Calculated properties

crystal, symmetry, system, method, remark, result
non-crystalline In–Ga–Zn oxide with [In]:[Ga]:[Zn] = 4:1:1, -, "O atom (bonded to 3 In and 1 Zn; 3.40 Å from the defect) at an O vacancy with one H 3.5 Å away (charge -1; as H on metal; the missing O was bonded to 2 In and 1 Ga; the metals nearest to the vacant site are In at 1.7 Å, In at 1.8 Å, In at 2.1 Å, In at 3.0 Å and In at 3.6 Å)", DFT-r2SCAN, "not checked against measurements; a learned potential made the glass; it may ionize in a larger cell; metals trap two of the electrons, and in HSE06 such forms are almost never as stable as charge +1; without the cell's charged background, about 0.2 eV higher per unit of positive charge; with the core hole its sign may differ", initial-state O 1s binding-energy shift (relative to its element's mean in the defect-free film) 0.16 eV; initial-state O 1s binding-energy shift (relative to the same atom without the defect) -0.08 eV
wurtzite AlN with O on 6.25% of the anion sites and compensating vacancies on 2.08% of the cation sites, -, "(0001) film at +2% biaxial strain, Al47N45O3 cell, uniform polarization reversal through the layered hexagonal structure", r2SCAN+rVV10, -, spontaneous polarization (half the charge switched along c) 121.4 μC/cm²; mean travel of the anions relative to the cations 1.096 Å; effective charge of an anion over its travel -2.94 e
"hydroxylated (010) surface of β-Ga₂O₃ with terminal and bridging OH densities of 5.8 and 5.8 nm⁻², respectively", -, "reaction O-H* + GaMe2(OiPr) → O-GaMe(OiPr)* + CH4 (first ligand exchange), A = 1.37 nm² per surface cell", ωB97M-V//r2SCAN+rVV10, not checked against measurements; a surface atom is also pulled from its site; other bonds change too, reaction energy (from the separated reactants to the separated products) -2.48 eV; desorption energy of the gaseous product 0.14 eV
bare monoclinic HfO2(001), -, "surface Hf atom (bonded to 4 O, and to C of the adsorbate; 0.8 Å below the adsorbate-free surface's top heavy atom) beside reacted AlEt3 (split into C4H10Al (on Hf and O) and C2H5 (on Hf)), coverage 0.95 per nm²", r2SCAN+rVV10, "the surface is metastable, as it has a lower form; other products may be lower", shortest bond length Hf-O 1.93 Å; longest bond length Hf-O 2.24 Å; bond length Hf-C (to the adsorbate) 2.26 Å
amorphous Ga-Zn-O with Ga:Zn = 1:5, -, nearest metal to an H on metal at interstitial H (charge -1), LAK ΔSCF on r2SCAN geometries, not checked against measurements; a learned potential made the glass; some sites include a lasting rearrangement of the glass; most sites probably have a lower form, scatter (1σ) of the core-level Zn 2p binding-energy shift (over 26 sites where that is Zn) 0.26 eV
clean (0001) surface of ruthenium, -, "band of the antisymmetric W-F stretch of F bonded to W (one mode per cell) at the reacting site before the step WF4* → WF3* + F* (earlier: WF6 dissociates at its bond to F, then the fragment gives F to the face), in-plane cell area of 1.0 nm²", r2SCAN+rVV10, not checked against measurements, "infrared intensity (per cell, field normal to the surface) 0.2 km/mol"
clean RuAl(110) surface, -, "C atom (in C12H13Ru; bonded to H and 2 C, and to Ru of the surface; one of 2 alike) of reacted (benzene)(1,3-cyclohexadiene)ruthenium (split into C12H13Ru (on Al and Ru) and H (on Ru)), at a coverage of 1.00/nm²", RPBE ΔSCF on r2SCAN+rVV10 geometries, not checked against measurements; other products may be lower, "core-level C 1s binding-energy shift (relative to C bonded to H, 2 C and Ru in gaseous Ru(C6H6)(chd), a mean over 6 such atoms, after adding the adsorbate-free surface's work function) -1.40 eV"
the aqueous cleavage of the Ge-O bond of Ge(OH)3-OH by water, -, "3 further explicit waters, in pure water, an alternative to the lowest path found, associative path", ωB97M-V/C-PCM//B3LYP-D4, this method missed its lab check, Gibbs energy barrier at 25 °C (largest rise from the reactants or any minimum reached first) 63.5 kJ/mol
V_N near the interfaces of Si₃N₄ on polar-terminated Al₀.₂₅Ga₀.₇₅N, -, "5.9 Å into the Al0.25Ga0.75N from interface 2, the N face, (000-1), of Al0.25Ga0.75N against Si3N4, total charge +1, reaction: the N vacancy + H2 → 2 H on its cations", HISS, one path at one site in one model; not checked against measurements, reverse barrier 2.41 eV
hafnium zirconium oxide HfZrO₄, No. 7, "vacancy-W pair (v_{O}–W_{Hf}), polar orthorhombic phase, Hf and Zr in alternate (001) planes, charge +3, spin 1/2, on the O site with 2 Hf and 2 Zr at a mean 2.19 Å, about C1 symmetry, nucleus: W with 6 O at 1.81 to 2.13 Å, part of the defect and with the most spin", r2SCAN on HSE06 geometries, -, net spin on the atom (in its Voronoi cell) 0.702 electrons
(101)-oriented alpha-cristobalite SiO₂ with 4.9 Q3 Si-OH surface sites per nm², -, "band of the O-H stretch of weakly hydrogen-bonded OH bonded to Si (2 modes per cell) at the reacting site before the step O-MoCl4* + BEt3 → O-MoEtCl3* + BEt2Cl (earlier: MoCl5 binds at O-H and loses Cl as HCl), in-plane cell area of 1.6 nm²", DFT-PBEsol, -, mean length of the stretching bonds 0.984 Å
GeSe with an amorphous structure, -, "one Ar atom, min.-energy site, 1 cell, d(center–nearest atom) = 2.19 Å in pristine glass, min. contact d(Ar···Se) = 3.14 Å", rev-vdW-DF2 on r2SCAN+rVV10 geometries, not checked against measurements; a learned potential made the glass; bonds of the glass change, "solution energy (from the free gas, negative if bound) 0.50 eV"
aluminum nitride AlN, No. 186, "(10-10) cleavage through a layer of substitutional Ca on Al sites, wurtzite (B4), planar density of Ca: 1.62 at./nm² (1 per 4 planar primitive cells), electrically neutral cell, cut through the 1.79 Å interlayer gap, termination: Al and N on both sides, Ca on the relaxed post-cleavage surface", DFT-r2SCAN, may depend on the slab's thickness; may be a surface state, depth of the highest filled level below the vacuum level (of the face with Ca) 4.41 eV
zircon-type HfSiO₄, -, "H-P pair (Hᵢ–P_{Si}), charge -2, atom: Si with 1 H at 1.55 Å, 4 O at 1.73 to 1.78 Å and 1 P at 2.30 Å, 1.5 Å from the defect", r2SCAN ΔSCF, such values missed their lab check; the frozen core may make Si's shifts 10 to 20% too large, core-level Si 2p binding-energy shift (relative to the perfect crystal) -1.56 eV; initial-state part of the Si 2p shift (relative to the perfect crystal) -0.98 eV; final-state (screening) part of the Si 2p shift (relative to the perfect crystal) -0.58 eV
the aqueous equilibrium [Sr(H2O)9]²⁺ + C3H2O4²⁻ ⇌ [Sr(C3H2O4)(H2O)7] + 2 H2O, -, "ligand, in any protonation state: malonate", ωB97M-V/C-PCM//B3LYP-D4 with no outer waters, the same calculation in ωB97M-V/SMD missed its lab check, log10 of the binding constant at 25 °C 10.9
monoclinic ZrO₂, -, "Be at the Zr position (Be_{Zr}), M_tot = 0 μ_B at q = 0, M_tot = 1 μ_B at q = -1, metastable state at q = 0", DFT-HSE06, it has rearranged away from the named sites; the same atoms are lower as another defect; one charge is never the lowest (negative U); such values missed their lab check, "effective phonon energy (charge 0, along the 0/-1 configuration coordinate) 60 meV; effective phonon energy (charge -1, along the 0/-1 configuration coordinate) 39 meV"
Ru-Al compound Ru₂Al₃, No. 139, "S interstitial (Sᵢ), S absorbed from S₂ gas into its preferred site, coordinated to 2 Al and 4 Ru", r2SCAN+rVV10 on rescaled r2SCAN geometries, not checked against measurements, solution energy (without zero-point energy) 1.51 eV; solution energy (with zero-point energy from r2SCAN) 1.56 eV
clean rutile TiO₂(110) surface, -, "C atom (in C2H5; bonded to 2 H and C, and to Ti of the surface) of the adsorbed product of the step ZnEt2 → ZnEt* + Et*, at a coverage of 0.87/nm²", r2SCAN on r2SCAN+rVV10 geometries, the product may have lower forms, "Bader charge of C (ground state) -0.37 e; Bader charge of C (with the core hole, counting its charge) -1.20 e; adsorbate's gain of Bader electrons with the core hole (which overstates the charge transfer) 0.43"
clean TiN(100) surface, -, "surface Ti atom (bonded to 5 N, and to Cl of the adsorbate; 0.1 Å above the adsorbate-free surface's top heavy atom; one of 2 alike) beside the adsorbed product of the step TiCl3* → TiCl2* + Cl* (earlier: TiCl4 dissociates at its bond to Cl), at a coverage of 0.86/nm²", PBEsol ΔSCF on r2SCAN+rVV10 geometries, "its lab check passed, but had no case like this; the product may have lower forms", core-level Ti 2p3/2 binding-energy shift (relative to the substrate's own line) 0.48 eV
non-crystalline In–Ga–Zn oxide with [In]:[Ga]:[Zn] = 5:1:3, -, "In atom (bonded to 5 O at 2.05 to 2.57 Å), pristine structure from quench run 5", DFT-r2SCAN, "such values missed their lab check, which had only other elements; a learned potential made the glass; the sign means little, as η is near 1", quadrupole coupling C_Q of ¹¹⁵In 331 MHz; field-gradient asymmetry η 0.99
gallium vacancy near the heterointerface of pseudomorphic Al₀.₅Ga₀.₅N grown on GaN(0001), -, "1.0 Å inside GaN from interface 1 (GaN Ga face (0001) against Al₀.₅Ga₀.₅N), bonded to 4 N, E_F at the top of the GaN valence band, μ_Ga = μ(α-Ga)", DFT-HSE06, one site in one model; the defect moves or rebonds away from this site; a hybrid's energy for a metal is a doubtful reference; not checked against measurements, formation energy (charge +2) 6.29 eV
wurtzite GaN, No. 186, "Ca-Be pair (Ca_{Ga}–Be_{Ga}), most stable configuration of each charge state", DFT-HSE06, the pair may not be bound; its two charges lie on unlike sites or axes; not checked against measurements, transition level above the valence band top at a hydrostatic volume change of -1.5% (-1/-2) 1.461 eV; transition level above the valence band top at a hydrostatic volume change of +1.5% (-1/-2) 1.410 eV; transition level above the valence band top at -2% biaxial strain in the (001) plane (-1/-2) 1.465 eV; transition level above the valence band top at +2% biaxial strain in the (001) plane (-1/-2) 1.234 eV; transition level above the valence band top at -1% strain under uniaxial stress along [100] in the most favourable orientation (-1/-2) 1.402 eV; transition level above the valence band top at +1% strain under uniaxial stress along [100] in the most favourable orientation (-1/-2) 1.395 eV
amorphous In-Ga-O with In:Ga = 1:1, -, "In atom (bonded to 6 O and 1 H; to 6 O without the defect; 2.02 Å from the defect) at interstitial H (charge -1; as H on metal; nearest metals Ga at 1.5 Å, In at 2.0 Å, In at 2.8 Å, Ga at 3.1 Å and In at 3.5 Å)", DFT-r2SCAN, "not checked against measurements; a learned potential made the glass; usually not the lowest form at this charge; without the cell's charged background, about 0.2 eV higher per unit of positive charge; with the core hole its sign may differ", initial-state In 1s binding-energy shift (relative to its element's mean in the defect-free film) -0.19 eV; initial-state In 1s binding-energy shift (relative to the same atom without the defect) 0.23 eV
ferroelectric Pca2_1 Hf₀.₅Zr₀.₅O₂(001) film sandwiched between Ta-terminated TaN(111) electrodes under short-circuit conditions, -, "monodomain ordered-alloy film 8 cation layers thick, rock-salt TaN strained into registry with it, atomically sharp interfaces, cubic fluorite taken as zero polarization, O added to the top interface at 1/2 per outermost cation, P_up state (toward the top electrode)", TASK on r2SCAN+rVV10 geometries, not checked against measurements; an electrode reconstructed, out-of-plane electric field in the film (negative if it opposes the polarization) 0.5 MV/cm